Simulation summary

| Crystal | System | Method | Remark | Result |
|---|---|---|---|---|
| Si(nPr)(OMe)3 adsorbed on TiN(111), with a full layer of O in the places of the next N | coverage 0.68 × 10¹⁴ cm⁻², molecular state | r2SCAN+rVV10 | an idealized termination; a bond of the surface opens | shortest bond from adsorbate O to surface Ti 2.16 Å; largest change in Si-O bond length on adsorption 0.037 Å; largest change in C-O bond length on adsorption 0.031 Å; largest change in Si-C bond length on adsorption -0.021 Å |
| acetone adsorbed on bare C54-TiSi2(001) | coverage 0.64 × 10¹⁴ cm⁻², molecular state | rev-vdW-DF2 | the thin slab distorts; the surface is metastable, as it has a lower form | shortest bond from adsorbate O to surface Ti 2.21 Å |
| EtCOOH adsorbed on hydroxylated anatase TiO2(001), with 4.7 terminal OH per nm² | coverage 0.78 × 10¹⁴ cm⁻², molecular state | r2SCAN+rVV10 | the real surface's reconstruction is left out | shortest bond from adsorbate O to surface Ti 2.01 Å; shortest hydrogen bond (O-H···O, from the adsorbate's H to the acceptor) 1.34 Å; largest change in O-H bond length on adsorption 0.129 Å; largest change in C-O bond length on adsorption -0.083 Å |